Calculated properties

We ran PBEsol on K₄Br₂IClF₄ (Amm2, No. 38) (remark: without LO-TO splitting) and found that its ω_max(Γ) is 351 cm⁻¹.
When B11 TiAg (P4/nmm, No. 129) (+2.4% strain along [110], no Poisson relaxation) is calculated with LDA, the electronic density of states near the Fermi level (within about 0.2 eV) is 0.483 states/eV per atom and the mean carrier speed at the Fermi energy is 3.750 10⁵ m/s.
We ran PET-OMat-S (machine-learned potential) on MgLaScCd (F-43m, No. 216) and found that its heat of formation is -0.2 eV per atom.
We ran PBEsol on Ag₂PbS₃ (Cmc2₁, No. 36) and found that its lowest optical-branch frequency at the BZ center (negative for an imaginary mode) is 23.90 cm⁻¹.
We ran SevenNet-0 (machine-learned potential) on Si₃CO₈ (C2, No. 5) and found that its polycrystalline shear modulus in the Voigt-Reuss-Hill approximation is 24.45 GPa, its Young's modulus E in the Hill approximation is 64.16 GPa, its Poisson's ratio (Hill) is 0.312, its polycrystalline longitudinal sound velocity is 6.475 km/s, its speed of sound (shear waves, polycrystal) is 3.386 km/s and its Debye characteristic temperature from elastic data is 461.9 K.
We ran AM05 on Cd₃BiClI₂ (Pm, No. 6) and found that its heat of formation is -0.5 eV per atom.
When Hf2B (R-3m) is calculated with vdW-DF3-opt2, the volume is 16 Å³ per atom.
We ran r2SCAN on AgIr₇ (P4/mmm, No. 123) and found that its electronic density of states near the Fermi level (within about 0.2 eV) is 0.839 states/eV per atom.
When Ga₇P₂As₂Sb₃ (R3m, No. 160) is calculated with SevenNet-l3i5 (machine-learned potential) (remark: without LO-TO splitting), the ω_max(Γ) is 325 cm⁻¹.
We ran HSE06 on Cu4SnPbSe6 (Cm) and found that its volume is 24 Å³ per atom.
When InAl₂P₂Sb (I-4m2, No. 119) is calculated with PBEsol (remark: doubtful), the average high-frequency dielectric constant is 10.69, the average κL at room temperature is 24.73 W/mK, the lattice contribution to the thermal conductivity normal to the c axis at room temperature is 28.10 W/mK, the lattice thermal conductivity (κxx + κyy + κzz)/3 at room temperature with one isotope per element is 24.99 W/mK and the directionally averaged long-wavelength refractive index is 3.269.
When Sr₄CdHgP₂As₂ (Pm, No. 6) is calculated with PBEsol, the lowest optical-branch frequency at the BZ center (negative for an imaginary mode) is 29.96 cm⁻¹.
When In₂Ga₂PSbN₂ (Pm, No. 6) is calculated with PBEsol, the bulk modulus K is 83 GPa.
When rubidium bisulfide (RbHS) (I4/m, No. 87) is calculated with r2SCAN, the static relative permittivity is 8.
When CdZn₃Te₄ (P-4m2, No. 115) is calculated with HSE06, the mass density is 5.570 g/cm^3, the mean nearest-neighbour distance is 2.689 Å, the lattice parameter a is 4.411 Å, the cell parameter along the c axis is 12.55 Å and the mean distance between the tellurium site and the 4 closest atoms is 2.708 Å.
We ran HSE06 on HfRu₂P₂ (I4/mmm, No. 139) and found that its lowest optical-branch frequency at the BZ center (negative for an imaginary mode) is 82.78 cm⁻¹.